DFT results

Formula	Space group	System	Functional	Result
PtO2	R-3m	-	r²SCAN+D3(BJ)	min. optical phonon freq. at Γ (imag. as negative) 522.8 1/cm
TlScF$_6$	R$\bar{3}$	uniaxial [0001] strain of +1.2%	PBEsol	min. optical phonon freq. at Γ (imag. as negative) 82.61 1/cm; mean electronic dielectric constant ε$_∞$ 2.548; mean long-wavelength refractive index 1.596; Δn (n$_e$ − n$_o$) 0.027